Computed values

GFN1-xTB (tight binding) run on B2NP (space group Pmc21), (100) biaxial strain, ε = -2.4% finished: energy relative to the unstrained cell = 20.74 meV/atom, mean in-plane stress, positive in tension = -16.32 GPa
r²SCAN+rVV10 run on Ni5PTe2 (space group I4/mmm) finished: lowest optical phonon at the zone centre (negative if imaginary) = 72.61 cm⁻¹